formula	system	functional	result
antipolar orthorhombic (Pbca) ZrO2 with N on 1.56% of the anion sites and F on 1.56% of the anion sites	stress-free, Zr32O62NF cell	r2SCAN+rVV10	effective coordination number of Zr 6.8; mean bond length of Zr 2.151 Å; effective coordination number of O 3.4; mean bond length of O 2.148 Å; effective coordination number of N 4.0; mean bond length of N 2.118 Å
C-substituted m-phase ZrO₂ (P21/c) with an anion-site C fraction of 3.12% and a compensating O-vacancy fraction of 3.12%	stress-free, Zr32C2O60 cell	r2SCAN+rVV10	effective coordination number of Zr 6.5; mean bond length of Zr 2.143 Å; effective coordination number of O 3.4; mean bond length of O 2.143 Å; effective coordination number of C 3.9; mean bond length of C 2.156 Å